Computed values

According to MACE-MPA-0 (machine-learned potential), monoclinic FePd8Cu2 (space group C2/m) (biaxial ε∥ = +2%, (001) plane) has an energy relative to the unstrained cell of 8.072 meV/atom and a mean in-plane stress, positive in tension of 4.259 GPa. At the MACE-MPA-0 (machine-learned potential) level, Ru3NiAl4 (space group Cmmm) (+0.8% uniaxial strain along [001]) shows an energy relative to the unstrained cell of 0.763 meV/atom and a uniaxial stress, positive in tension of 2.260 GPa. According to PET-MAD-S 1.6 (machine-learned potential), trigonal Ga3PAsSb (space group P3m1) (-1% axial strain in the [0001] direction) has an energy relative to the unstrained cell of 0.999 meV/atom and a uniaxial stress, positive in tension of -1.288 GPa. At the r2SCAN meta-GGA level, tetragonal ordered Y3Ru2Zn0.5Cd0.5 (space group P4/mmm) (ε = -2.25% along [001], all other strain components zero) (remark: doubtful) shows an energy relative to the unstrained cell of 3.879 meV/atom.